Calculated properties

1. the reaction H2O* → OH* + H* on Ru(10-15) precovered with 2.4 Me-amd per nm², 1.69 nm² cell, Me-amd: N,N'-dimethylacetamidinate: rev-vdW-DF2 (remark: this method missed its lab check on clean surfaces' barriers; the clean surface's cell may differ in width) transition-state energy relative to that on the clean surface, both referenced to the gas phase 0.34 eV